hexagonal potassium niobium chloride KNb$_2$Cl$_9$ in P6$_3$/mmc, No. 194; r²SCAN+rVV10; formation energy -1.70 eV/atom
trigonal Bi$_2$SbTe$_3$ in P$\bar{3}$m1, No. 164; r²SCAN+rVV10; bulk modulus 32 GPa
trigonal B$_2$AsP in P3m1, No. 156, (11$\bar{2}$1) slab; DFT (r2SCAN); surface energy 1.83 J/m2
tetragonal strontium lead sulfide SrPbS$_2$ in P4/mmm, No. 123; r²SCAN+rVV10; bulk modulus 57 GPa